compound; space group; case; functional; calculated bandgap [eV]
ScGa₂InN₄(112̄0); P3m1; 8.4 Å slab; DFT (PBEsol); 1.32